Calculated properties

initially bare NiAl(110), after adsorbing 13.0 N per nm², 0.92 nm² cell / r2SCAN+rVV10 (remark: a rebuilt layer, which a real surface needn't reach; from a provisional projection; its electronic state is in doubt; r2SCAN+rVV10's magnetism here may be an artefact) / avg. ICOHP (Al–Ni back bonds, intact), before modification, surface Al binding 1 added N: -1.31 eV / mean ICOHP of the intact Al–Ni back bonds after modification, for surface Al bonded to 1 added N: -1.30 eV
a-InGaZnO (In:Ga:Zn = 5:1:3), O atom (bonded to 2 In and 2 Zn; 2.73 Å from the defect) at an O vacancy (charge +2; the missing O was bonded to 2 In and 2 Zn; nearest metals In at 2.3 Å, In at 2.5 Å, Zn at 2.5 Å, Zn at 2.7 Å and Zn at 2.8 Å) / LAK on r2SCAN geometries (remark: such values missed their lab check; a learned potential made the glass; includes a lasting rearrangement of the glass) / C_Q(¹⁷O): -3.36 MHz